First-principles data

AlAs in F-43m (under equibiaxial tensile strain in the (110) plane, relaxed along the normal) was studied in RPBE, where its mean in-plane Cauchy stress at a biaxial strain of 0.8% equals 1.09 GPa, its mean in-plane Cauchy stress at a biaxial strain of 2% equals 2.64 GPa, its mean in-plane Cauchy stress at a biaxial strain of 4% equals 4.98 GPa, its mean in-plane Cauchy stress at a biaxial strain of 6% equals 6.97 GPa, its mean in-plane Cauchy stress at a biaxial strain of 8% equals 8.59 GPa and its mean in-plane Cauchy stress at a biaxial strain of 10% equals 9.82 GPa.

Within DFT-r2SCAN, WC in P-6m2 (WC-type phase, biaxial tension in (0001), εxx = εyy, σzz = 0, z normal to the plane) is found to have a mean in-plane Cauchy stress at a biaxial strain of 12% of 64.4 GPa and a mean in-plane Cauchy stress at a biaxial strain of 14% of 68.5 GPa.

Within RPBE, CoAl in Pm-3m (under equibiaxial tensile strain in the (110) plane, relaxed along the normal) is found to have a mean in-plane Cauchy stress at a biaxial strain of 12% of 21.3 GPa, a mean in-plane Cauchy stress at a biaxial strain of 14% of 21.2 GPa and a mean in-plane Cauchy stress at a biaxial strain of 16% of 20.0 GPa.

Within DFT-r2SCAN, TaAl3 in I4/mmm (D0₂₂ structure, equibiaxial tensile loading of the (110) plane, plane normal stress-free) is found to have a mean in-plane Cauchy stress at a biaxial strain of 12% of 23.8 GPa.